Simulation summary

According to r²SCAN-L, substitutional Ga on the Si site in W₂Si (space group I4/mcm, no. 140) (substituted fraction x = 1/8) has a substitution energy E_sub of 1.06 eV.

According to HISS, substitutional Sb on the Se site in a sheet of bismuth selenobromide (BiSeBr) (substituted fraction x = 1/12) (remark: doubtful: differences from other cells or methods may come from unequal k-meshes, smearings or other settings) has a calculated widest DOS gap near the Fermi level EF of 1.712 eV and a calculated occupied-unoccupied gap of 0.429 eV.

At the r2SCAN level, P substituting for C in Al4CO4 (space group Cmc21) (1 in 6) shows a substitution energy E_sub of 2.69 eV.

According to PBEsol, the (100) surface of UIr₂Si₂ (space group P4/nmm, no. 129) (8.1 Å thin film) (remark: not the ground state) has a specific surface energy of 2.07 J m-2.

At the rVV10 level, a sheet of GeSbTe (space group Pnna, no. 52) (1L) shows a cleavage energy Ecl of 0.41 J m-2.

According to r2SCAN, Mg substituting for Ga (next to 3 As and 1 P) in In2Ga2PAs3 (space group Pm) (25% Mg) has a lattice parameter along the a axis of 5.894 angstrom, a lattice parameter b of 4.105 angstrom, a c of 8.347 angstrom, an average distance from the dopant site to its 4 nearest neighbors of 2.563 angstrom and a per-atom volume change ΔV/V0 of 1.923 %.

According to r2SCAN, the (11-20) surface of InGa3P3As (space group R3m) (4.0 Å film) has an ionization potential of 5.72 eV.

At the r²SCAN+D3(BJ) level, Ta₃TeI₇ (space group P6₃mc, no. 186) (remark: doubtful) shows a mh* (harmonic average over directions) of 3.616 m₀.